When tetragonal Cs3CdBr5 [I4/mcm] is calculated with r2SCAN+rVV10, the nearest neighbours (Cd–Br) is 2.59 Å and the nearest neighbours (Cs–Br) is 3.50 Å.
We ran DFT-r2SCAN on tetragonal Mn5ZnGa4 [P4/mmm] and found that its nearest neighbours (Mn–Ga) is 2.67 Å and its nearest neighbours (Mn–Zn) is 2.68 Å.
When Rb2NaZrOF5 [I4mm] is calculated with DFT-r2SCAN, the nearest neighbours (Zr–O) is 1.85 Å, the nearest neighbours (Zr–F) is 2.07 Å, the nearest neighbours (Na–F) is 2.28 Å and the nearest neighbours (Rb–F) is 3.01 Å.
When cubic Ba4NpTa3O12 [Im-3m] is calculated with DFT-r2SCAN, the nearest neighbours (Ta–O) is 1.98 Å, the nearest neighbours (Np–O) is 2.21 Å and the nearest neighbours (Ba–O) is 2.96 Å.
When cubic LiVCoGa [F-43m] is calculated with DFT-r2SCAN, the nearest neighbours (Li–Ga) is 2.47 Å, the nearest neighbours (Li–V) is 2.47 Å and the nearest neighbours (V–Co) is 2.47 Å.
When Nb4SiC2P [P-6m2] is calculated with DFT-r2SCAN, the nearest neighbours (Nb–C) is 2.22 Å, the nearest neighbours (Nb–P) is 2.57 Å and the nearest neighbours (Nb–Si) is 2.65 Å.
We ran DFT-r2SCAN on tetragonal Ba11(CN2)2N6 [P42/mnm] and found that its nearest neighbours (C–N) is 1.23 Å and its nearest neighbours (Ba–N) is 2.62 Å.
We ran r2SCAN+U+rVV10 on monoclinic KMn5Cl12 [P21/m] and found that its nearest neighbours (Mn–Cl) is 2.39 Å and its nearest neighbours (K–Cl) is 2.87 Å.
We ran DFT-r2SCAN on BaSrSi [P4/nmm] and found that its nearest neighbours (Sr–Si) is 3.21 Å and its nearest neighbours (Ba–Si) is 3.23 Å.
We ran r2SCAN+rVV10 on triclinic C10H9BrN2O3 [P-1] and found that its nearest neighbours (C–C) is 1.38 Å and its nearest neighbours (C–Br) is 1.89 Å.
When cubic MgZrPtAg [F-43m] is calculated with DFT-r2SCAN, the nearest neighbours (Mg–Ag) is 2.86 Å, the nearest neighbours (Mg–Pt) is 2.86 Å and the nearest neighbours (Zr–Pt) is 2.86 Å.
We ran DFT-r2SCAN on Ta6Si5 [Ibam] and found that its nearest neighbours (Ta–Si) is 2.47 Å and its nearest neighbours (Si–Si) is 2.50 Å.
We ran DFT-r2SCAN on orthorhombic Fe3Ni2Pd2 [Cmmm] and found that its nearest neighbours (Ni–Ni) is 2.31 Å, its nearest neighbours (Fe–Ni) is 2.46 Å, its nearest neighbours (Ni–Pd) is 2.49 Å and its nearest neighbours (Fe–Fe) is 2.65 Å.
When rhombohedral Sc3Fe7Cu2 [R-3m] is calculated with DFT-r2SCAN, the nearest neighbours (Fe–Fe) is 2.46 Å, the nearest neighbours (Fe–Cu) is 2.50 Å, the nearest neighbours (Sc–Fe) is 2.84 Å and the nearest neighbours (Sc–Cu) is 2.85 Å.
We ran DFT-r2SCAN on trigonal Ta2NbFe8Al [P3m1] and found that its nearest neighbours (Fe–Fe) is 2.37 Å, its nearest neighbours (Ta–Fe) is 2.77 Å, its nearest neighbours (Fe–Al) is 2.78 Å and its nearest neighbours (Nb–Fe) is 2.80 Å.
When tetragonal Zr5Co2Bi [I4/mcm] is calculated with DFT-r2SCAN, the nearest neighbours (Zr–Co) is 2.65 Å and the nearest neighbours (Zr–Bi) is 3.13 Å.
We ran DFT-r2SCAN on orthorhombic Ni5Ga3 [Cmmm] and found that its nearest neighbours (Ni–Ga) is 2.38 Å and its nearest neighbours (Ni–Ni) is 2.50 Å.
When triclinic C12H15ClN2OS [P-1] is calculated with r2SCAN+rVV10, the nearest neighbours (H–O) is 1.00 Å, the nearest neighbours (C–H) is 1.08 Å, the nearest neighbours (C–N) is 1.27 Å, the nearest neighbours (C–C) is 1.39 Å, the nearest neighbours (C–O) is 1.39 Å and the nearest neighbours (C–Cl) is 1.74 Å.
We ran DFT-r2SCAN on ZrRh4Si2 [Pnma] and found that its nearest neighbours (Rh–Si) is 2.32 Å and its nearest neighbours (Zr–Rh) is 2.66 Å.
We ran r2SCAN+rVV10 on orthorhombic Tl2PdI2Cl2 [Pmm2] and found that its nearest neighbours (Pd–Cl) is 2.37 Å, its nearest neighbours (Pd–I) is 2.59 Å and its nearest neighbours (Tl–Cl) is 3.23 Å.
We ran DFT-r2SCAN on tetragonal La3As2O7Cl [P42/mnm] and found that its nearest neighbours (As–O) is 1.76 Å, its nearest neighbours (La–O) is 2.36 Å and its nearest neighbours (La–Cl) is 2.97 Å.
When C16H26Cl4N2O8Pt [P-1] is calculated with r2SCAN+rVV10, the nearest neighbours (H–O) is 0.97 Å, the nearest neighbours (N–H) is 1.04 Å, the nearest neighbours (H–C) is 1.08 Å, the nearest neighbours (C–O) is 1.25 Å, the nearest neighbours (H–Cl) is 2.29 Å and the nearest neighbours (Pt–Cl) is 2.30 Å.
When orthorhombic LiLa2Ge4Si2 [Cmmm] is calculated with DFT-r2SCAN, the nearest neighbours (Li–Ge) is 2.42 Å, the nearest neighbours (Si–Si) is 2.44 Å and the nearest neighbours (La–Ge) is 3.12 Å.
We ran DFT-r2SCAN on rhombohedral ZrNi3 [R-3m] and found that its nearest neighbours (Ni–Ni) is 2.44 Å and its nearest neighbours (Zr–Ni) is 2.63 Å.
When La4CoInSb [Cmcm] is calculated with DFT-r2SCAN, the nearest neighbours (La–Co) is 2.51 Å, the nearest neighbours (La–In) is 3.27 Å and the nearest neighbours (La–Sb) is 3.29 Å.
When trigonal SrLaPt2Zn2 [P-3m1] is calculated with DFT-r2SCAN, the nearest neighbours (Pt–Zn) is 2.55 Å, the nearest neighbours (La–Pt) is 3.15 Å and the nearest neighbours (Sr–Zn) is 3.30 Å.
When rhombohedral SrMn(CO3)2 [R-3] is calculated with r2SCAN+U, the nearest neighbours (C–O) is 1.29 Å, the nearest neighbours (Mn–O) is 2.18 Å and the nearest neighbours (Sr–O) is 2.54 Å.
When triclinic Rb2OsBrCl6 [P-1] is calculated with r2SCAN+rVV10, the nearest neighbours (Os–Cl) is 2.28 Å, the nearest neighbours (Rb–Cl) is 3.37 Å and the nearest neighbours (Br–Cl) is 3.49 Å.
We ran DFT-r2SCAN on trigonal AcBeGeH [P3m1] and found that its nearest neighbours (Be–H) is 1.50 Å, its nearest neighbours (Be–Ge) is 2.44 Å and its nearest neighbours (Ac–H) is 2.49 Å.
When Sc2Pd2Al [Immm] is calculated with DFT-r2SCAN, the nearest neighbours (Pd–Al) is 2.57 Å and the nearest neighbours (Sc–Pd) is 2.74 Å.
When tetragonal InSn2Se4 [I-42d] is calculated with r2SCAN+rVV10, the nearest neighbours (In–Se) is 2.65 Å and the nearest neighbours (Sn–Se) is 2.79 Å.
When triclinic GaSb2Te2Cl4 [P-1] is calculated with r2SCAN+rVV10, the nearest neighbours (Ga–Cl) is 2.17 Å and the nearest neighbours (Sb–Te) is 2.82 Å.